Calculated properties

formula  symmetry  system  functional  remark  low-frequency dielectric constant  experiment
orthorhombic Sn₃TiO₈  Immm, no. 71  -  GGA-PBE  -  24  -
hexagonal GeSi₂C₃  P6₃mc, no. 186  -  GGA-PBE  -  11  -
orthorhombic Al₂B₃N₄P  Imm2, no. 44  shear strain of +3.38% between the [001] and [100] directions  GGA-PBE  doubtful  11  -
TiO2  Fd-3m  at 1.5 GPa  GGA-PBE  -  7  TiO2 (phase not stated) at ambient pressure: static permittivity 90 (ceramic, typical value, at 60 Hz)